With BEEF-vdW, we obtain for NiSn4 (#68) a volume per atom of 24.1 A^3/atom.

With DFT (r2SCAN), we obtain for AuNiSr3 (#12) a volume per atom of 34.8 A^3/atom.